Compound, Symmetry, System, Method, Remark, Result
diamond cubic Si, Fd-3m, "Ge_Si center, neutral charge state", DFT-r2SCAN, -, on-site IFC of Ge (isotropic) 13.2 eV/Å²
zinc blende BN, -, "Ge_B center, net charge +1 e", DFT-PBEsol, "from a small supercell, whose images affect the defect strongly", on-site IFC of Ge (isotropic) 46.7 eV/Å²
4H-SiC, P63mc, "Ge_C center, 4H, C(h) site, charge state +2, 2 unpaired electrons", DFT-HSE06, "its small supercell probably lowers the symmetry; rough, as its electronic state depends on the k-points; the force constants are rough", minimum principal value of the onsite force-constant tensor Φii of the germanium atom 13.2 eV/Å²; on-site IFC of Ge (intermediate axis) 16.5 eV/Å²; on-site force constant of Ge along the stiffest direction 27.7 eV/Å²
wurtzite GaN, P63mc, "Ge_Ga center, net charge +1 e", DFT-PBEsol, -, minimum principal value of the onsite force-constant tensor Φii of the germanium atom 25.3 eV/Å²; on-site IFC of Ge (intermediate axis) 26.5 eV/Å²; on-site force constant of Ge along the stiffest direction 26.5 eV/Å²
AlSb, F-43m, "Ge_Sb center, net charge -1 e", DFT-PBEsol, -, on-site IFC of Ge (isotropic) 9.5 eV/Å²
c-BAs, -, "Ge_As center, net charge -1 e", DFT-r2SCAN, -, on-site IFC of Ge (isotropic) 19.2 eV/Å²
zinc-blende AlAs, F-43m, "Ge on Al's site, charge +1", DFT-HSE06, -, on-site IFC of Ge (isotropic) 12.0 eV/Å²
ZB InAs, -, "Ge_As center, net charge -1 e", DFT-r2SCAN, the host's gap nearly or wholly closes in this functional, on-site IFC of Ge (isotropic) 10.3 eV/Å²
GaInZnO4, R3m, "Ge_Ga center, ordered model, q = +1", DFT-r2SCAN, -, minimum principal value of the onsite force-constant tensor Φii of the germanium atom 26.0 eV/Å²; on-site IFC of Ge (intermediate axis) 32.6 eV/Å²; on-site force constant of Ge along the stiffest direction 32.6 eV/Å²